Al(CH3CH(CH2)CH3)2(acac) adsorbed on Al/Ru-terminated RuAl(110), acac: acetylacetonate / rev-vdW-DF2 / ZPE change on adsorption: -0.14 eV / sum of net atomic Bader charges over the adsorbate: -1.25 e / work function change upon adsorption at one adsorbate per 1.77 nm²: -0.65 eV / highest harmonic vibrational frequency of the adsorbate: 3048 cm^-1
surface-bound HCN on aluminum-terminated Ni2Al3(10-11) / rev-vdW-DF2 / ZPE change on adsorption: 0.06 eV / sum of net atomic Bader charges over the adsorbate: -2.70 e / work function change upon adsorption at one adsorbate per 1.21 nm²: 0.18 eV / highest harmonic vibrational frequency of the adsorbate: 2908 cm^-1